Calculated properties

Re substituting for Mn in Mn2Al (I4/mmm) (1 in 18) was studied in GGA-PBEsol, where its energy of substitution equals 0.33 eV. Au at the Ag position in Ag₂LaPd₄ (I4/mmm, #139) (1 in 8) was studied in HSE, where its energy of substitution equals -0.34 eV.